With HSE06, we obtain for P vacancy near the pseudomorphic In₀.₅Ga₀.₅As/InP(001) interface (8.2 Å into the InP from interface 1, site bonded to 4 In) (remark: one site in one model; one charge is only metastable; this method missed its lab check; includes rebonding) a mass-weighted distortion ΔQ (+1/-1) of 17.5 amu^½ Å. With PBEsol on HSE06 geometries, we obtain for the Au–In complex (Au_{Si}–In_{Si}) in Si (net charge 0, S = 1 spin state, roughly trigonal (C_3v)) (remark: the ground state is unsure) a summed spin population Σρ(Au) of 0.25 electrons, a summed spin population Σρ(In) of 0.03 electrons and a summed spin population Σρ(Si) of 1.72 electrons. With r²SCAN+rVV10, we obtain for Re_4 cluster on the clean TaC(100) surface (energetically best mounded or standing shape) a shortest Re-Re distance in the cluster of 2.38 Å, a shortest bond length to surface C of 2.05 Å, a sum of the Bader charges of the cluster atoms of 0.07 e, a Σm_Hirshfeld over the cluster atoms (spin only) of 1.5 μB and a cluster adhesion energy referenced to the unrelaxed gas-phase cluster in its supported shape (positive means bound) of 11.23 eV. Calculations on a Ru substitutional on Zn (Ru_{Zn}) in cubic ZnS with DD-RSH-CAM yield a PL FWHM (300 K, hole capture, initial charge -1) of 0.28 eV. Calculations on a Ni substitutional on La (Ni_{La}) in hexagonal La₂O₃ (charge +1, spin 2, about Cs symmetry, nucleus: O with 1 Ni at 1.87 Å and 3 La at 2.52 to 2.62 Å, 1.87 Å from the atom with the most spin) with PBEsol on HSE06 geometries (remark: a lower, rearranged state exists) yield an a_iso(¹⁷O) of -8.63 MHz, a ¹⁷O anisotropic HFCC A_aniso (A∥ = A_iso + 2A_aniso) of 2.95 MHz, a ¹⁷O quadrupole coupling constant of -3.36 MHz and an atomic spin population (Voronoi partitioning) of 0.325 electrons. Calculations on the reaction O-ZrI3* + H2O → O-ZrI2(OH)* + HI (co-reactant's ligand exchange; following O-H* + ZrI4 → O-ZrI3* + HI; the grafted Zr is bonded to one O and one OH of the surface) on hydroxylated α-cristobalite SiO₂(101) (single silanols, 4.9 OH/nm²) (in-plane supercell area of 1.63 nm²) with transition-state theory on HSE06-D3(BJ)//r²SCAN+rVV10 with a ωB97M-V cluster correction (remark: r2SCAN+rVV10 missed its lab check on barriers) yield a common logarithm of the reaction rate in s⁻¹ per open site under 1 Torr of reactant gas at 200 °C of 0.2, a common logarithm of the reaction rate in s⁻¹ per open site under 1 Torr of reactant gas at 300 °C of 0.5, a common logarithm of the reaction rate in s⁻¹ per open site under 1 Torr of reactant gas at 400 °C of 0.7, a decadic logarithm of the unimolecular rate constant (s⁻¹) for reaction of the adsorbed complex at 100 °C of -3.0, a decadic logarithm of the unimolecular rate constant (s⁻¹) for reaction of the adsorbed complex at 200 °C of 0.3 and a decadic logarithm of the unimolecular rate constant (s⁻¹) for reaction of the adsorbed complex at 300 °C of 2.4. With ωB97M-V//ωB97X-D3(BJ), we obtain for the gas-phase protolysis Ti(N(CH3)2)2Cl2 + HCl → Ti(N(CH3)2)Cl3 + HN(CH3)2 (remark: this method missed its lab check on transition metals' reaction enthalpies) a ΔH_r(T = 298 K) of -47.5 kJ/mol, a Gibbs free energy change for the reaction at 100 °C and 1 bar of -55.8 kJ/mol, a Gibbs free energy change for the reaction at 200 °C and 1 bar of -58.2 kJ/mol, a Gibbs free energy change for the reaction at 300 °C and 1 bar of -60.4 kJ/mol and a Gibbs free energy change for the reaction at 400 °C and 1 bar of -62.6 kJ/mol. With r²SCAN molecular dynamics, we obtain for one impact of a neutral 25 eV Ar atom on initially bare TiN(100), after 5.6 exchanges per nm² of N for O (incident along the normal, on a line that passes 1.02 Å from O at the top and 1.35 Å from Ti 0.2 Å below the top, slab at 0 K, depths below the host's highest atom, negative above it) (remark: one trajectory, not a mean) a potential energy change at 38.5 fs of 12.40 eV, a potential energy change at 75.9 fs of 16.68 eV, a potential energy change at 126.4 fs of 11.59 eV, a potential energy change at 157.3 fs of 8.68 eV, a potential energy change at 171.3 fs of 10.90 eV and a potential energy change at 199.4 fs of 10.49 eV. Calculations on the reaction Si2H6* → 2 SiH3* on Si-terminated Mo3Si(110) precovered with 5.9 I per nm² (1.35 nm² cell) with RPBE//rev-vdW-DF2 (remark: the layer rearranges into a higher form than its reference, and a lower one may exist) yield a transition-state energy relative to the gas-phase reactant of 2.96 eV. With r2SCAN, we obtain for an O atom (bonded to 3 Ga; 3.63 Å from the defect) at an O vacancy holding one H (charge +1; as H on metal; the missing O was bonded to 3 Ga; nearest metals Ga at 1.9 Å, Ga at 2.1 Å, Ga at 2.1 Å, Ga at 3.0 Å and Ga at 3.2 Å) in a-Ga₂O₃ (remark: such values missed their lab check; a learned potential made the glass) a C_Q (e²qQ/h) of ¹⁷O of 5.18 MHz and a quadrupolar asymmetry parameter η_Q of 0.77. Calculations on the reaction Al(EtCp)I2* → AlI2* + (EtCp)* on Al/Ir-terminated IrAl(110) with harmonic transition-state theory on optB88-vdW//rev-vdW-DF2 (remark: the same calculation in rev-vdW-DF2 missed its lab check on barriers; an adsorbate's ring lies on the surface, and has nearly left its metal; further bonds break past the saddle) yield a log10 k_fwd (s⁻¹) at 200 °C of 6.3, a log10 k_fwd (s⁻¹) at 300 °C of 7.5 and a log10 k_fwd (s⁻¹) at 400 °C of 8.4. With r²SCAN ΔSCF, we obtain for Ga on In's site next to Mo on In's site in bixbyite In2O3 [Ia-3] (charge +3, on the In site with 6 O at 2.13 to 2.23 Å, atom: Ga with 5 O at 1.94 to 2.06 Å, part of the defect) (remark: such values missed their lab check, which had only other elements) a Ga 2p XPS chemical shift vs. Ga on the In site (q = 0) of 1.09 eV, a Ga 2p BE shift due to initial-state effects, relative to the Ga-on-In defect at q = 0 of 1.12 eV and a Ga 2p XPS shift due to final-state effects (referenced to gallium substituting for indium in the 0 charge state) of -0.03 eV. Calculations on the second transition state in the aqueous cleavage of the Si-Ge bond of SiH(GeH3)(OH)-GeH3 (a cluster model of SiGe) by F⁻ with NH4⁺ (3 further explicit waters, etchant at 1 mol/L, its parts already together, associative path; at this point: Si-Ge breaks) with ωB97M-V/SMD//B3LYP-D4 yield a Wiberg bond index (WBI) for the Si-Ge bond to the departing group of 0.14, an IAO charge on the central Si atom of 1.26 e and an IAO charge on the leaving Ge of -0.39 e. With r2SCAN, we obtain for an O atom (bonded to 4 In; 2.66 Å from the defect) (the higher in coupling of 2 such) at an O vacancy with one H 3.1 Å away (charge -1; as H on metal; the missing O was bonded to 4 In; the metals nearest to the vacant site are In at 1.7 Å, In at 1.9 Å, In at 2.2 Å, In at 3.1 Å and In at 3.7 Å) in amorphous In-Ga-Zn oxide (In:Ga:Zn = 10:1:1) (remark: such values missed their lab check; a learned potential made the glass; it may ionize in a larger cell; metals trap two of the electrons, and in HSE06 such forms are almost never as stable as charge +1) a C_Q (e²qQ/h) of ¹⁷O of 2.62 MHz and a quadrupolar asymmetry parameter η_Q of 0.38. With harmonic transition-state theory on r²SCAN+rVV10//rev-vdW-DF2, we obtain for the reaction Ta(Cp)* + H* → Ta* + CpH* on N-terminated ε-TaN(10-11) (remark: the same calculation in rev-vdW-DF2 missed its lab check on barriers; only an estimate, as no saddle converged) a log10 of the forward rate constant in s⁻¹ at 200 °C, per site at unit coverages of -34.8, a log10 of the forward rate constant in s⁻¹ at 300 °C, per site at unit coverages of -26.3, a log10 of the forward rate constant in s⁻¹ at 400 °C, per site at unit coverages of -20.2 and a log10 of the reverse rate coefficient in s⁻¹ per surface site at 300 °C, for unit coverages of the reacting species of -7.1. Calculations on the C–Hf complex (C_{Si}–Hf_{Si}) in beta-Si₃N₄ [P6₃/m, No. 176] (spin magnetic moments of 0 and 1 μB in charge states 0 and -1, respectively) with r2SCAN (remark: such barriers missed their lab check, and real ones can be far lower) yield a classical electron-capture energy barrier from the crossing of the configuration-coordinate curves, initial charge 0 of 1.17 eV, a Marcus electron-capture barrier, q = 0 of 0.47 eV, a classical barrier to hole trapping by the defect in charge state -1, from configuration-coordinate curves of 0.68 eV and a ΔE_b for h⁺ capture (Marcus), initial charge state -1 of 1.08 eV.